| formula | symmetry | case | method | result |
|---|---|---|---|---|
| orthorhombic neodymium iridate | Imm2 | (001) slab | r²SCAN | surface energy 1.44 J/m2 |
| Bi12MoSb11Te35S | P1 | - | r2SCAN+rVV10 | density 6.97 g/cm³; energy above competing phases 31 meV/atom; cohesive energy 2.83 eV/atom |